Simulation summary

LaNi4Ir (Cmmm) / r2SCAN meta-GGA / abs(m_spin) on Ir (SOC) 0.19 μ_B / total spin magnetization with SOC 1.63 μB per formula unit
PtAu6In (Amm2) / r2SCAN meta-GGA / density of states at the Fermi energy 0.34 per eV per atom
Na2Se2O7 (P-1) / r2SCAN meta-GGA / B/G ratio 1.88 / longitudinal sound velocity 3.86 km/s / shear sound velocity 2.15 km/s / Debye velocity 2.40 km/s / θ_D 296 K / glass limit of κ_lat 0.78 W/(m·K)
Rb4TeI7 (C2/m) / r²SCAN+rVV10 / heat of formation -1.11 eV per atom